r²SCAN on r²SCAN+rVV10 geometries gives a surface Zn atom (bonded to O and 2 F, and to F of the adsorbate; 0.8 Å below the adsorbate-free surface's top heavy atom) beside reacted F2 (split into 2 × F (on Zn)) on wurtzite ZnO(10-10) face after fluorination to 11.9 F atoms per nm² (at a coverage of 0.75/nm²) (remark: the surface is metastable, as it has a lower form; other products may be lower) a ground-state Bader charge of Zn of 1.44 e and a Bader atomic charge q(Zn) in the core-hole final state, hole charge counted of 2.06 e.
r²SCAN gives Zn diffusing by the vacancy mechanism in HfC (space group Fm-3m) (substituting for Hf, as a complex with a vacant Hf site) a net atomic charge of Zn from Bader analysis, lowest-energy state of 0.67 e, a magnetic moment of Zn in the lowest-energy state of 0 Bohr magnetons, a ΔV_rel (ground state) of -5.0 Å3 and a nearest zinc-carbon separation in the lowest-energy state of 2.19 Å.
r²SCAN predicts that cleavage through a sheet of Zn on Cu sites in the (100) plane of Cu (space group Fm-3m) (3.92 Zn per nm² or 1 per 4 primitive cells of the plane, neutral cell, cut between atomic planes 1.79 Å apart, with Zn on the relaxed surface after cleaving) has a partial charge on zinc from Bader analysis of 0.19 e, a closest Zn-Cu contact of 2.528 Å and a Zn height above the topmost host atom of 0.09 Å.